DFT results

Q: What does r²SCAN give for an isolated As solute atom in orthorhombic Ti₃C in #71?
A: The heat of solution of As is -0.40 eV, the heat of solution of As at saturation is 2.55 eV and the change of volume by one atom of As is 14.9 Å³.

Q: What does r²SCAN give for monoclinic Sr₃B₂S₆ in #15?
A: The density is 3.07 g/cm³, the energy above competing phases is -17 meV/atom and the cohesive energy is 4.84 eV/atom.

Q: What does r²SCAN+U give for monoclinic Y₂W₂O₇ in #12?
A: The density is 7.98 g/cm³ and the energy above competing phases is 52 meV/atom.

Q: What does HSE06 give for orthorhombic dicalcium stannide (Ca₂Sn) in #62?
A: The computed least direct gap is 0.39 eV and the computed band gap with spin-orbit coupling is 0.37 eV.
In experiments on it, the band gap is 0.9 eV (298 K, from conductivity slope or optical absorption edge, not stated which).

Task: estimate the PBEsol result for Sc4Ge2C in I4/mmm.
Answer: volume 18.5 Å³/atom

Task: estimate the r²SCAN result for tetragonal Ta₄NiB (201) in #124 (without spin polarization).
Answer: work function 3.96 eV

Q: What does r²SCAN+rVV10 give for cubic Hf₆Pd₇Al₁₆ in #225?
A: The shear modulus is 91 GPa and the Young's modulus is 227 GPa.

Task: estimate the r²SCAN+rVV10 result for tetragonal AgHg₂InS₄ in #82.
Answer: shear modulus 13 GPa and Young's modulus 38 GPa

Q: What does r²SCAN give for cubic Ca₄Ru₆O₁₉ in #197 (without spin polarization)?
A: The density is 4.88 g/cm³, the cohesive energy is 5.12 eV/atom and the states at Fermi level is 0.697 per eV per atom.

Q: What does r²SCAN give for Hf4ZnN2 in P63/mmc?
A: The formation energy is -1.18 eV/atom.

Task: estimate the r²SCAN result for rhombohedral Ag₃In₃Al in #148.
Answer: shear modulus 22 GPa and Young's modulus 60 GPa

Q: What does r²SCAN give for monoclinic Ga₂Si₂O₇ (100) in #15?
A: The adsorption energy of H2O is -1.15 eV.

Task: estimate the r²SCAN result for tetragonal Ca₂Eu₂In₂N in #141.
Answer: volume 25.8 Å³/atom

Q: What does r²SCAN+U give for ilmenite-type MnSnO3 in R-3?
A: The density is 6.08 g/cm³ and the energy above competing phases is 1 meV/atom.

Task: estimate the r²SCANh result for monoclinic Ba₁₆Sn₇GeO₃₂ in #12.
Answer: computed band gap with spin-orbit coupling 4.27 eV, density 6.65 g/cm³ and energy above competing phases 21 meV/atom

Q: What does r²SCAN give for a neutral gadolinium vacancy in hexagonal gadolinium indate (GdInO₃) in #185?
A: The change of the net moment by a vacancy is 6 μB.

Q: What does PBEsol give for tetragonal Nb₃B₂ (001) in #127?
A: The surface energy is 3.63 J/m2.

Task: estimate the r²SCAN result for monoclinic CaAu₆ (100) in #15.
Answer: work function 3.62 eV

Task: estimate the the study of a defect in DD-RSH-CAM (with r²SCAN's lattice and size correction) result for beryllium substituting for aluminum in B1 aluminum nitride.
Answer: defect's acceptor level by DD-RSH-CAM, above the valence-band top 0.51 eV and defect's deepest level by DD-RSH-CAM, from the nearer band edge 0.51 eV

Q: What does HSE06 give for Mg3O2(OH)2 in P-3m1?
A: The computed band gap is 5.99 eV.

Task: estimate the r²SCAN+rVV10 result for BaGe2P2 in P42mc.
Answer: computed band gap 0.83 eV

Q: What does r²SCAN give for orthorhombic molybdenum monoboride (111)?
A: The surface energy is 2.63 J/m2.

Task: estimate the LDA result for orthorhombic ZrMoSi in #62.
Answer: computed band gap 0.00 eV

Task: estimate the r²SCAN result for Zr2Co2Zn in P4/mbm.
Answer: formation energy -0.23 eV/atom